First-principles data

a-HfO$_2$ surface, OH coverage 6.7 nm⁻², etch step *Hf + *OH + HI(g) → *Hf-I + H2O(g) (HI turning OH into H2O), surface area of 1.19 nm² per cell; HSE06-D3(BJ)//r2SCAN+rVV10 (remark: not checked against measurements; no saddle was found; one patch of a glass that a learned potential made); overall activation energy with desorption included, taken as the largest climb from any state to a later one: 0.76 eV
mono-Cl-terminated Si(100)-(2×1) (one Cl bonded to each dimer atom), etch step (*Si)2(*SiCl)Si• + F2(g) → (*Si)2(*SiCl)SiF + F(g) (the dangling bond taking F from F2), surface area of 1.18 nm² per cell; HSE06-D3(BJ)//r2SCAN+rVV10 with a CCSD(T) cluster correction (remark: this method missed its lab check on barriers; its electronic state is in doubt; no saddle was found; other bonds change too; semilocal DFT tends to lower or remove radicals' barriers); overall activation energy with desorption included, taken as the largest climb from any state to a later one: 3.34 eV
Rh(111) with 9.1 F per nm² on its terrace, etch step *RhF + *F → RhF2(g) (the Rh is an adatom, and takes F from the terrace), 0.99 nm² cell; r2SCAN+rVV10 (remark: not checked against measurements; another form of the site takes a further ligand with no barrier; its electronic state is in doubt; r2SCAN+rVV10's magnetism here may be an artefact; the open-shell product is less sure); overall activation energy with desorption included, taken as the largest climb from any state to a later one: 2.57 eV
chlorine-passivated silicon (001) 2×1 surface with one buried Ge atom just under the reaction site, reaction SiH4(g) + Cl* → H* + SiH3Cl(g) (exchange with a surface group; the two bonds swap partners) at a surface Si atom, A = 2.36 nm² per surface cell; rev-vdW-DF2//r2SCAN+rVV10 (remark: not checked against measurements; includes a rearrangement after desorption); overall reaction barrier, maximum energy rise from any state to a subsequent state, including product desorption: 1.51 eV